{"compound": "HMe-amd adsorbed on Al/Co-terminated CoAl(110)", "system": "HMe-amd: N,N'-dimethylacetamidine", "method": "rev-vdW-DF2", "shortest bond from adsorbate N to surface Co [Å]": 2.00, "shortest bond from adsorbate N to surface Al [Å]": 2.03, "shortest bond from adsorbate C to surface Co [Å]": 2.04, "longest C-N bond length within the adsorbate [Å]": 1.49, "C-C bond length within the adsorbate [Å]": 1.51}
{"compound": "an isolated pair of neutral Ge and W atoms", "system": "lowest electronic state found", "method": "scalar-relativistic r2SCAN", "energy of the next electron configuration found above the lowest (2 Å apart) [eV]": 0.05, "energy of the next electron configuration found above the lowest (2.2 Å apart) [eV]": 0.19}
{"compound": "Ge", "space_group": "Fd-3m", "system": "recoiling Ge atom, bonded to 4 Ge, 144-atom cell at 0 K, kicked along [-0.04 -0.73 1], 35° from pointing at a bonded neighbour, on a line that passes 0.6 Å from the Ge atom 4.0 Å ahead", "method": "r2SCAN molecular dynamics", "greatest kinetic energy of any other atom (after a recoil of 6.91 eV) [eV]": 2.4, "greatest kinetic energy of any other atom (after a recoil of 8.29 eV) [eV]": 2.3, "greatest kinetic energy of any other atom (after a recoil of 9.95 eV) [eV]": 2.7, "greatest kinetic energy of any other atom (after a recoil of 11.9 eV) [eV]": 3.1, "greatest kinetic energy of any other atom (after a recoil of 14.3 eV) [eV]": 3.6, "greatest kinetic energy of any other atom (after a recoil of 17.2 eV) [eV]": 4.1}
{"compound": "gas-phase ion-pair formation e⁻ + GeHEt2 → GeHEt⁻ + C2H5⁺ + e⁻", "method": "r2SCAN-D4//ωB97X-D3(BJ)", "remark": "not checked against measurements", "thermochemical threshold energy at 0 K [eV]": 9.22}
{"compound": "gas-phase ion-pair formation e⁻ + TiCp(NH2) → Ti(NH2)⁺ + Cp⁻ + e⁻", "method": "PBE0-D3(BJ)//ωB97X-D3(BJ)", "remark": "not checked against measurements", "thermochemical threshold energy at 0 K [eV]": 8.86}
{"compound": "zinc-blende-type GaN alloyed with Zn and Nb at cation fractions of 33.3% and 16.7%, respectively", "system": "0 GPa, Ga24Zn16Nb8N48 quasirandom supercell, single configuration", "method": "LDA", "remark": "not checked against measurements", "energy relative to the wurtzite phase [meV per formula unit]": 27.8}
{"compound": "periclase (magnesium oxide)", "system": "lead-on-magnesium substitution (Pb(Mg))", "method": "HSE06", "remark": "a further charge may be stable", "highest stable charge [e]": 2, "lowest stable charge [e]": 0.00}
{"compound": "α-AlF3(01-12) with one added AlF3 unit", "system": "reaction Al(PMe3)* + 3 F* → AlF3(PMe3)(g) at the added Al atom (originally bonded to 5 F), 1.92 nm² cell", "method": "RPBE//r2SCAN+rVV10", "remark": "not checked against measurements; a state may be metastable", "desorption energy of the etch product [eV]": 0.80}
{"compound": "Si(100)-(2×1) with H-Si-Si-H surface dimers (one H per dimer atom)", "system": "reaction Si-H* + SiHCl3 → Si-Cl* + SiH2Cl2, cell footprint 1.18 nm², gas pressure set to 10 Pa", "method": "transition-state theory on optB88-vdW//r2SCAN+rVV10", "remark": "r2SCAN+rVV10 missed its lab check on sticking probabilities", "log10 of the net rate per site in s⁻¹, ignoring competing reactions (150 °C)": -13.1, "log10 of the net rate per site in s⁻¹, ignoring competing reactions (250 °C)": -10.5, "log10 of the net rate per site in s⁻¹, ignoring competing reactions (350 °C)": -8.7, "log10 of the net rate per site in s⁻¹, ignoring competing reactions (450 °C)": -7.4}
{"compound": "clean (110) surface of molybdenum", "system": "bis(ethylbenzene)molybdenum adsorbed on a full inhibitor layer of 3-hexyne (bound by hexyne → C6H9* + ½ H2; 3.3 per nm²), A = 1.54 nm² per cell", "method": "rev-vdW-DF2//r2SCAN+rVV10", "remark": "not checked against measurements; a structure isn't fully relaxed", "molecular adsorption energy (negative if bound) [eV]": -0.73}
{"compound": "a free-standing (111) film of 5 cation layers cut from polar orthorhombic (Pca21) HfO2", "system": "polar axis c, 1×2 cell, with 3 × (OH⁻ added on the positive face and H⁺ added on the negative face) per 90 Å² cell", "method": "r2SCAN on r2SCAN+rVV10 geometries", "remark": "not checked against measurements; sensitive to the arrangement of H", "vacuum level at the polarization's positive face minus that at its negative face [eV]": 0.85}
{"compound": "methylated a-SiO2 representing SiOCH, with surface densities of 2.8 nm⁻² for Si-CH3 and 1.4 nm⁻² for OH", "system": "(1,3-cyclohexadiene)(p-cymene)ruthenium adsorbed, cell footprint 1.45 nm², gas pressure set to 10 Pa", "method": "transition-state theory on ωB97M-V//r2SCAN+rVV10", "remark": "not checked against measurements; one patch of a glass that a learned potential made; the slab may have a lower form", "log10 of the equilibrium fractional coverage by the intact molecule, ignoring reactions (250 °C)": -5.7}
{"compound": "homogeneous gas-phase protolytic reaction between Ga(CH3)3 and H2O2 producing Ga(CH3)2(OOH) and CH4", "method": "transition-state theory with Eckart tunneling on PBE0-D3(BJ)//ωB97X-D3(BJ)", "remark": "the same calculation in ωB97M-V missed its lab check on rates", "log10 of the rate constant in cm³ molecule⁻¹ s⁻¹ (100 °C, high-pressure limit)": -17.7, "log10 of the rate constant in cm³ molecule⁻¹ s⁻¹ (200 °C, high-pressure limit)": -16.9, "log10 of the rate constant in cm³ molecule⁻¹ s⁻¹ (300 °C, high-pressure limit)": -16.3, "log10 of the rate constant in cm³ molecule⁻¹ s⁻¹ (400 °C, high-pressure limit)": -15.9}
{"compound": "[Mn(C3H4N2)(H2O)5]²⁺ dissolved in water", "system": "octahedral, sextet, ligand bound by 1 ring N, protonated at ring N; ligand, in any protonation state: imidazole", "method": "ωB97M-V/SMD//B3LYP-D4 with no outer waters", "Wiberg bond order from Mn to the ligand's ring N": 0.22, "Wiberg bond order from Mn to water": 0.14}
{"compound": "surface reaction CH2CCHC(CH2)OH(ads) → CH2CCHC(CH2)O(ads) + H(ads) on ScSi(010) with mixed Sc/Si termination (c < a < b)", "method": "r2SCAN+rVV10//rev-vdW-DF2", "remark": "the same calculation in rev-vdW-DF2 missed its lab check", "activation barrier from the adsorbed reactant [eV]": 0.46, "energy of the transition state relative to the gas-phase reactant [eV]": -2.75}
{"compound": "Zr vacancy on Al-terminated D023 Al3Zr(101)", "system": "unreconstructed surface, lowest-energy termination", "method": "PBEsol", "remark": "the same calculation in r2SCAN missed its lab check on pure metals' adatoms", "migration barrier (along [010]) [eV]": 2.08, "activation energy of diffusion, formation plus migration (along [010], stoichiometric crystal at 300 °C) [eV]": 2.67, "migration barrier counted from the lowest metastable state on its path (along [010]) [eV]": 1.73}
{"compound": "a-InGaZnO4 at a low density of 5.53 g/cm³", "system": "Zn atom (bonded to 4 O at 1.91 to 2.03 Å), pristine, quenched model 2", "method": "HSE06 on r2SCAN geometries", "remark": "such values missed their lab check; a learned potential made the glass", "quadrupole coupling C_Q of ⁶⁷Zn [MHz]": 19.3}
{"compound": "CH3C(O)CHCCH2* dissociation to CH3CCHCCH2* + O* on the Al3Sc(111) surface exposing both Al and Sc", "method": "rev-vdW-DF2", "C-O distance in the transition state (breaking bond) [Å]": 1.85, "magnitude of the transition state's imaginary frequency (rigid slab) [cm-1]": 407, "net Bader charge on the adsorbate in the transition state [e]": -3.09, "zero-point correction to the forward barrier [eV]": -0.02}
{"compound": "reaction Ir(MeCp)(chd)* → Ir(cyclo[C(CH2)CHCHCHCH])(chd)* + H* on Ir(111) precovered with 5.0 O per nm²", "system": "1.61 nm² cell, chd: 1,3-cyclohexadiene", "method": "RPBE//rev-vdW-DF2", "remark": "the reactant is unbound in this method, so this means little", "activation barrier from the adsorbed reactant [eV]": 0.90}
{"compound": "neutral Ne atom interacting with a neutral Zn atom in vacuum", "system": "zero of energy at infinitely separated atoms, lowest electronic state obtained", "method": "scalar-relativistic r2SCAN", "remark": "not checked against measurements", "interaction energy (1 Å apart) [eV]": 47.82, "interaction energy (1.1 Å apart) [eV]": 29.18, "interaction energy (1.2 Å apart) [eV]": 18.07, "interaction energy (1.3 Å apart) [eV]": 11.43, "interaction energy (1.4 Å apart) [eV]": 7.411, "interaction energy (1.5 Å apart) [eV]": 4.936}
{"compound": "the reaction Ru(PhEt)(chd)* → Ru(cyclo[CH2CHCHCHCHCH])(PhEt)* + H* on Ru(0001)", "system": "PhEt: ethylbenzene, chd: 1,3-cyclohexadiene", "method": "r2SCAN+rVV10//rev-vdW-DF2", "remark": "the same calculation in rev-vdW-DF2 missed its lab check", "activation barrier from the adsorbed reactant [eV]": 1.34, "energy of the transition state relative to the gas-phase reactant [eV]": -1.05}
{"compound": "hafnium tin carbide MAX phase", "space_group": "P63/mmc, hexagonal", "system": "r2SCAN lattice parameters and atomic positions", "method": "r2SCAN", "product ρλ of resistivity and mean free path (constant mean free path, along a) [×10⁻¹⁶ Ω m²]": 11.8, "product ρλ of resistivity and mean free path (constant mean free path, along c) [×10⁻¹⁶ Ω m²]": 21.5, "product ρλ of resistivity and mean free path (constant mean free path, from the conductivity's mean over directions) [×10⁻¹⁶ Ω m²]": 13.9}
{"compound": "atomic chlorine on the bare Cu(111) surface", "system": "surface concentration 1.14E14 cm-2", "method": "RPBE", "shortest bond from adsorbate Cl to surface Cu [Å]": 2.43}
{"compound": "the gas-phase oxidative addition Rh(acac) + HCl → RhH(acac)Cl", "system": "acac: acetylacetonate", "method": "ωB97X-D3(BJ)", "Cl-H distance (broken bond, in the product) [Å]": 2.73, "Cl-H Mayer bond order (broken bond, in the product)": 0.02, "Rh-Cl distance (new bond in the product) [Å]": 2.25, "Rh-Cl Mayer bond order (new bond in the product)": 0.93, "Rh-H distance (new bond in the product) [Å]": 1.49, "Rh-H Mayer bond order (new bond in the product)": 0.96}
{"compound": "amorphous oxide with a metal composition of In:Ga:Zn = 2:2:1", "system": "Ga atom (neighbours O at 1.83, 1.86, 1.91, 1.94 and 2.19 Å; nearest metal Ga at 2.86 Å), pristine, quenched model 4", "method": "HSE06 ΔSCF on r2SCAN geometries", "remark": "not checked against measurements; a learned potential made the glass", "core-level Ga 2p binding-energy shift (relative to its element's mean in the defect-free film) [eV]": -0.20}
{"compound": "interstitial O in amorphous In2O3", "system": "at a site where it rests at charge 0 as a peroxide ion, with O bonded to In at 2.23 Å, In at 2.31 Å, In at 2.49 Å, and O bonded to In at 2.16 Å, In at 2.43 Å", "method": "HSE06 (relaxed in HSE06)", "remark": "a learned potential made the glass; not checked against measurements, and a related check on crystals missed; the RPA puts such levels lower in energy; one site in one model", "transition level below conduction band (0/-2) [eV]": 0.48}
{"compound": "SiCl3F/Mo5Si3(110) (Si-terminated)", "method": "detailed balance with unit sticking on r2SCAN+rVV10//rev-vdW-DF2", "remark": "the same calculation in rev-vdW-DF2 missed its lab check on binding energies", "log10 of the desorption rate constant in s⁻¹ (200 °C)": 12.3, "log10 of the desorption rate constant in s⁻¹ (300 °C)": 12.9, "log10 of the desorption rate constant in s⁻¹ (400 °C)": 13.3}
{"compound": "layered hexagonal Al0.75Sc0.25N alloyed with B (8.33% of the cation sublattice), flat layers imposed", "system": "on a wurtzite-phase (0001) template at -1% epitaxial strain, single quasirandom Al32Sc12B4N48 supercell", "method": "PBEsol", "remark": "not checked against measurements", "energy relative to the wurtzite film [meV per formula unit]": 214.2}
{"compound": "dissociative ionization of gas-phase SiHCl3 by electron impact to give SiCl3⁺ + H + 2e⁻", "method": "PBE0-D3(BJ)//ωB97X-D3(BJ)", "remark": "not checked against measurements", "thermochemical threshold energy at 0 K [eV]": 11.64}
{"compound": "zinc-blende SiGe", "space_group": "F-43m", "system": "C on Si's site next to a vacancy of Si, an ordered alloy, net spin 0 μB at charge 0 and 1 μB at charge -1", "method": "HISS", "remark": "the same atoms are lower as another defect; the spin is unsure; such values missed their lab check", "vertical emission energy if radiative (electron capture at charge 0) [eV]": 0.52, "vertical photoionization energy (electron release from charge -1) [eV]": 0.81, "vertical emission energy if radiative (hole capture at charge -1) [eV]": 0.54, "vertical photoionization energy (hole release from charge 0) [eV]": 0.83}
{"compound": "AbA BcB CaC AbA homostructure of 4 WSe2 monolayers", "system": "stacking written from the bottom layer up, anion sites capitalized, field-effect doping with two symmetric gates, 300 K electronic temperature, no relaxation upon doping", "method": "rev-vdW-DF2 with spin-orbit coupling", "remark": "not checked against measurements", "share of the carriers on layer 1 from the bottom with 3×10¹³ holes per cm²": 0.23, "share of the carriers on layer 2 from the bottom with 3×10¹³ holes per cm²": 0.16, "share of the carriers on layer 3 from the bottom with 3×10¹³ holes per cm²": 0.18, "share of the carriers on layer 4 from the bottom with 3×10¹³ holes per cm²": 0.42, "share of the carriers on layer 1 from the bottom with 1×10¹³ holes per cm²": 0.08, "share of the carriers on layer 2 from the bottom with 1×10¹³ holes per cm²": 0.19}
{"compound": "oxygen vacancy in amorphous In–Zn–O (In:Zn = 1:5)", "system": "simulation cell of 150 atoms, sample ID 5, Fermi level at the conduction band bottom, energies vs. ½O2", "method": "HISS", "remark": "a learned potential made the glass; not checked against measurements", "formation energy at the most stable site (charge +2) [eV]": 3.12, "formation energy at the most stable site (charge 0) [eV]": 2.66}